Computed values

## (010) orthorhombic Au3Cu2In surface (Cmmm), 6.5 Å thick film
r2SCAN results
vacuum work function: 4.5 eV

## WSTe, I atom occupying a S lattice site (I_S) in a sheet, 1/12 substitution
r2SCAN results
remark: doubtful
vacuum work function: 3.9 eV